{"formula": "MnLiC2O6", "sg": "R-3", "xc": "PET-OMat-S (machine-learned potential)", "volume per atom [Å³ per atom]": 9.8}